* TiAl3-type Pd3In (I4/mmm, no. 139), +3.6% shear, axes [100] and [001]: PBEsol+DMFT largest lasting magnetic moment of any d shell in the paramagnetic regime 0.016 μB, max. instantaneous d moment 0.683 μB, quasiparticle mass renormalization 1.042
* nickel palladium lead oxide NiPdPb2O8 (Imm2, no. 44), in the unit cell of NiPdSn2O8: PBEsol+DMFT largest lasting magnetic moment of any d shell in the paramagnetic regime 0.045 μB, max. instantaneous d moment 1.189 μB
* intermetallic Ti2GaAl3 (R-3m, no. 166): PBEsol+DMFT largest lasting magnetic moment of any d shell in the paramagnetic regime 0.136 μB, max. instantaneous d moment 1.651 μB
* intermetallic NbTa3Co7Cu (P3m1, no. 156): PBEsol+DMFT largest lasting magnetic moment of any d shell in the paramagnetic regime 0.346 μB, max. instantaneous d moment 1.754 μB, quasiparticle mass renormalization 1.378
* intermetallic Fe2PtAu3Ir2 (Pmmm, no. 47), (010) in-plane biaxial strain of +1.6%, no out-of-plane cell relaxation: PBEsol+DMFT largest lasting magnetic moment of any d shell in the paramagnetic regime 2.836 μB, max. instantaneous d moment 2.985 μB
* C6 Ge3 Ta2 Ti1 (P3m1, no. 156): PBEsol+DMFT largest lasting magnetic moment of any d shell in the paramagnetic regime 0.058 μB, max. instantaneous d moment 1.457 μB, quasiparticle mass renormalization 1.020
* CaMg2CrSe4 (Fmmm): PBEsol+DMFT (remark: not the ground state) largest lasting magnetic moment of any d shell in the paramagnetic regime 4.060 μB, max. instantaneous d moment 4.155 μB
* FeRu2Rh (I-4m2): PBEsol+DMFT (remark: not the ground state) largest lasting magnetic moment of any d shell in the paramagnetic regime 1.395 μB, max. instantaneous d moment 2.256 μB, quasiparticle mass renormalization 1.978
* titanium vanadium tantalum germanide TiV2Ta3Ge3 (Amm2, no. 38), +2.25% shear, axes [001] and [100]: PBEsol+DMFT largest lasting magnetic moment of any d shell in the paramagnetic regime 0.637 μB, max. instantaneous d moment 1.948 μB, quasiparticle mass renormalization 1.391
* GdFeO3-type SrRuO3: PBEsol+DMFT largest lasting magnetic moment of any d shell in the paramagnetic regime 1.196 μB, max. instantaneous d moment 1.851 μB, quasiparticle mass renormalization 2.533
* hafnium cobalt carbide Hf2Co6C (Fm-3m, no. 225): PBEsol+DMFT largest lasting magnetic moment of any d shell in the paramagnetic regime 0.230 μB, max. instantaneous d moment 1.419 μB, quasiparticle mass renormalization 1.510
* intermetallic RuNi2Ga (P4/mmm, no. 123): PBEsol+DMFT largest lasting magnetic moment of any d shell in the paramagnetic regime 0.265 μB, max. instantaneous d moment 1.498 μB, quasiparticle mass renormalization 1.631
* Mo1 Se2 Te4 Ti2 (P3m1, no. 156): PBEsol+DMFT largest lasting magnetic moment of any d shell in the paramagnetic regime 0.105 μB, max. instantaneous d moment 1.810 μB, quasiparticle mass renormalization 1.138
* YCuCoP2 (I-4m2): PBEsol+DMFT largest lasting magnetic moment of any d shell in the paramagnetic regime 0.132 μB, max. instantaneous d moment 1.335 μB, quasiparticle mass renormalization 1.199
* CrNi7 (Fm-3m): PBEsol+DMFT largest lasting magnetic moment of any d shell in the paramagnetic regime 2.850 μB, max. instantaneous d moment 3.298 μB
* lithium niobium oxide Li3NbO4 (I-42m, no. 121): PBEsol+DMFT largest lasting magnetic moment of any d shell in the paramagnetic regime 0.000 μB, max. instantaneous d moment 1.405 μB